Computed values

When Ca3Au3In (space group Cmcm) is calculated with DFT (r2SCAN), the density is 7.81 g/cm³, the energy above competing phases is 50 meV/atom, the cohesive energy is 3.47 eV/atom and the states at Fermi level is 0.49 per eV per atom.
When TbGaI (space group P-3m1) is calculated with optB86b-vdW, the density is 6.88 g/cm³, the energy above competing phases is -67 meV/atom and the states at Fermi level is 0.23 per eV per atom.
When Al2SiTe (space group P-3m1) is calculated with DFT (r2SCAN), the density is 3.26 g/cm³, the energy above competing phases is 53 meV/atom and the cohesive energy is 3.71 eV/atom.
When ScCu3 (space group I4/mmm) is calculated with DFT (r2SCAN), the density is 7.03 g/cm³, the energy above competing phases is 71 meV/atom and the states at Fermi level is 0.38 per eV per atom.
We ran DFT (r2SCAN) on Ca3BN3 (space group P4/mmm) and found that its density is 2.82 g/cm³, its energy above competing phases is -53 meV/atom and its cohesive energy is 5.10 eV/atom.
When HfTi3N4 (space group Cmmm) is calculated with DFT (PBEsol), the density is 7.95 g/cm³, the energy above competing phases is 31 meV/atom and the states at Fermi level is 0.41 per eV per atom.
We ran r²SCAN+rVV10 on MnAlCl6 (space group C2) and found that its density is 2.71 g/cm³, its energy above competing phases is 14 meV/atom and its cohesive energy is 3.51 eV/atom.
When Pd15AuSb4 (space group P4/mmm) is calculated with DFT (r2SCAN), the density is 11.74 g/cm³, the energy above competing phases is 28 meV/atom, the cohesive energy is 4.09 eV/atom and the states at Fermi level is 0.33 per eV per atom.
We ran r²SCAN+D4 on ZnAl (space group R-3m) and found that its density is 5.10 g/cm³, its energy above competing phases is 24 meV/atom and its states at Fermi level is 0.28 per eV per atom.
When Sr2Ca2Al15 (space group R-3m) is calculated with DFT (r2SCAN), the density is 2.84 g/cm³, the energy above competing phases is 116 meV/atom, the cohesive energy is 3.38 eV/atom and the states at Fermi level is 0.48 per eV per atom.
We ran r²SCAN+rVV10 on In2SiTe (space group I-42d) and found that its density is 5.07 g/cm³, its energy above competing phases is 80 meV/atom and its cohesive energy is 3.28 eV/atom.
When AgCd8Zn23Te32 (space group P-42m) is calculated with r²SCAN+rVV10, the density is 5.76 g/cm³, the energy above competing phases is 20 meV/atom, the cohesive energy is 2.57 eV/atom and the states at Fermi level is 0.19 per eV per atom.
We ran r²SCAN+rVV10 on pyrite FeS2 (no spin) and found that its density is 5.10 g/cm³ and its cohesive energy is 4.26 eV/atom. Experiment gives FeS2 (Pa-3) a cohesive energy of 1152.1 kJ/mol, or 3.9802 eV per atom (298 K). Experiment gives FeS2 (pyrite, Pa-3) a density of 5.02 g/cm³.
When PdIn2 (space group Fm-3m) is calculated with r²SCAN+rVV10, the density is 8.67 g/cm³, the cohesive energy is 3.72 eV/atom and the states at Fermi level is 0.361 per eV per atom.
When NaAgTe (space group F-43m) (no spin) is calculated with r²SCAN+rVV10, the density is 5.72 g/cm³ and the cohesive energy is 2.85 eV/atom.
When SrPtCd2 (space group Cmcm) is calculated with r²SCAN+rVV10, the density is 8.97 g/cm³, the energy above competing phases is -15 meV/atom, the cohesive energy is 3.27 eV/atom and the states at Fermi level is 0.50 per eV per atom.